Pd7Ti3 [C2/m, no. 12] by r2SCAN → formation energy -0.63 eV per atom
Ni3Si4 [R-3m], interstitial P by r2SCAN (remark: with one Ni atom pushed out of its site) → volume that one added P atom takes up 11.6 Å³
Ge2P2S6 [R-3, no. 148] by r2SCAN+rVV10 → shear modulus 8 GPa, Young's modulus 21 GPa
HfCuAl [Amm2] by r2SCAN → net magnetic moment 0.29 μB per atom
BaAl11 [I41/amd], (210) surface by r2SCAN → surface energy 0.83 J/m²
Zn3O(SO4)2 (zinc oxysulfate) [P21/m, no. 11], (10-2) facet by r2SCAN+rVV10 → ionization potential 7.66 eV
Ba2O7Ta2 [Immm, no. 71] by r2SCAN+rVV10 → bulk modulus 127 GPa
wurtzite-stannite Cu2HgS4Si by r2SCAN (remark: no self-trapped carrier was found) → hole self-trapping energy 0.00 eV
AlCuOSe [P4/nmm, no. 129] by r2SCAN → net magnetic moment 0.00 μB per atom
ordered W0.125Mo0.875F6 [Im-3m, no. 229] by HSE06+D3 → formation energy -2.48 eV per atom
Mo2O3 (molybdenum(III) oxide) [R-3c, no. 167], (0001) facet by r2SCAN → surface energy 3.29 J/m²
GdMgAu [P-62m], (20-21) surface by r2SCAN → surface energy 1.08 J/m²
Al4C5Zr2 [R-3m, no. 166], F at an interstitial site by r2SCAN → change of the cell's net moment with one F atom added 0.00 μB
6H-perovskite Ba3MgO9Ru2, (20-21) facet by r2SCAN (remark: may be polar) → surface energy 1.16 J/m²
O32Pb7SrTi12 [Cm, no. 8], (010) facet by r2SCAN+rVV10 → surface energy 1.22 J/m²
NiPd2Te2 [Ibam, no. 72] by r2SCAN+rVV10 → bulk modulus 107 GPa
FeGa15O48Si16 [P31m, no. 157] by r2SCAN → bulk modulus 156 GPa
AgAsCaO4 [Cmcm, no. 63], neutral O vacancy, O-rich by r2SCANh → formation energy 2.50 eV
TiNiSi-type RuScSi, (112) facet by r2SCAN → surface energy 1.82 J/m²
B20 ruthenium monosilicide, Al at an interstitial site by the study of a defect (r2SCAN, against HSE06's band edges) → defect's formation energy in mid-gap, under the growth that favours it 5.57 eV, interstitial's formation energy in mid-gap, from its element 4.49 eV
Cr12P7 [P-6, no. 174], no spin by r2SCAN+rVV10 → density 6.43 g/cm³, cohesive energy 3.94 eV/atom, states at Fermi level 0.895 per eV per atom
SrSeO3 (strontium selenite) [P21/m, no. 11] by HSE06 with spin-orbit coupling where it matters, at 300 K → density-of-states mass of the electrons in HSE06 2.85 mₑ
Ba16MnMo8O48Sc7 [Fm-3m, no. 225] by r2SCAN+U → volume 13.8 Å³ per atom
N6Sc5Y [C2/m, no. 12] by QSGW with the vertex → band gap by QSGW with the vertex 1.28 eV, least direct gap by QSGW with the vertex 2.13 eV
Cd2Mg2Pd [I4/mmm, no. 139] by r2SCAN → volume 19.3 Å³ per atom
CrLa2O6 [C2/c, no. 15] by HSE06 with spin-orbit coupling where it matters, over all directions → mean electron effective mass 4.48 electron masses
ordered Hg0.25Zn0.75Se [I-42m, no. 121] by TASK → calculated excess of the least direct gap over the band gap in TASK 0.00 eV
Gd2S3-type yttria, Zn replacing Y by the study of a defect (r2SCAN, against HSE06's band edges, with one trapped carrier's self-interaction removed) → defect's formation energy in mid-gap, under the growth that favours it 0.98 eV
Cd15Mg8S24Si [P1, no. 1], (-111) facet by r2SCAN → surface energy 0.43 J/m²
YInTe2 [R-3m] by r2SCANh → calculated least direct gap 1.49 eV, calculated band gap with spin-orbit coupling 0.55 eV, density 5.57 g/cm³, energy above competing phases 26 meV/atom
Ba16O32RhZr7 [P4/mmm, no. 123] by r2SCAN0 (remark: the magnetic order is undecided) → largest atomic moment 0.59 μB, magnetisation 0.01 T
AgGaAl2 [R-3m], (10-17) surface by r2SCAN → surface energy 0.73 J/m²